We ran r²SCAN on Ba2Zr7O16 (R-3) and found that its bulk modulus is 187 GPa.

We ran r2SCAN+rVV10 on SrWN3 (No. 1) and found that its bulk modulus is 116 GPa.